DFT results

crystal; case; functional; remark; ground-state q_Bader(N) [e]; Bader atomic charge q(N) in the core-hole final state, hole charge counted [e]
NH2/NH-terminated a-Si3N4 (4.3 NH2 nm⁻², 4.3 NH nm⁻²); "surface N atom (bonded to 3 Si; 3.7 Å below the adsorbate-free surface's top heavy atom) beside intact adsorbed ZrCp(NMe2)3, surface coverage 0.86 nm⁻²"; r²SCAN on r²SCAN+rVV10 geometries; "one small patch, and a learned potential made the glass; the surface is metastable, as it has a lower form; partly dissociated, with a bond stretched by over 18%; a bond of the surface opens"; -2.29; -1.72